With r2SCAN+U and HSE06, we obtain for GaCrF$_5$ in Immm (remark: has imaginary modes) an electronic permittivity of 2.17, a refractive index of 1.47, a birefringence of 0.012, a reflectance below the gap of 0.037, an electronic polarisability of 6.04 Å³ per formula unit and a highest polar longitudinal frequency of 717 cm-1.